formula & space group & case & theory & remark & result \\
\hline
PbClBr & Pnma & (110) surface, 7.8 Å film & SOGGA & doubtful: it includes the strain energy of another functional's geometry & specific surface energy 0.17 J m⁻² \\
CdGa$_{4}$P$_{4}$S & Cm & - & r²SCAN & - & cell volume per atom 21.1 A^3/atom \\
MgPb$_{2}$Se$_{3}$ & P$\bar{3}$m1 & neutral magnesium vacancy, vs. pure elements, 48 atoms/cell & GGA-PBEsol & - & defect formation energy 3.27 eV \\
Sn$_{2}$O$_{3}$ & - & bismuth substitutional on tin (6-fold site) in a sheet, 1 out of 12 & r²SCAN & doubtful & electron affinity (EA) 5.59 eV \\
Ti3S & Cmcm & Cl substituting for S, 1 in 6 & r²SCAN & - & substitutional energy 2.40 eV \\
(11$\bar{2}$0)-oriented YScCS surface & R3m & film thickness 7.1 Å & WC & - & electron affinity (EA) 2.50 eV \\
V$_{4}$SiSb$_{2}$ & C2/c & germanium substitutional on silicon, 1 out of 4 & r2SCAN+D3(BJ)+SOC & - & density of states within about 0.4 eV of the Fermi energy 0.784 states/eV per atom \\
Cd$_{5}$ZnS$_{4}$Se$_{2}$ & Pmm2 & - & HSE & - & theoretical largest gap near E$_{F}$ 1.879 eV; theoretical E$_{gap}$ (HOMO-LUMO) 1.879 eV \\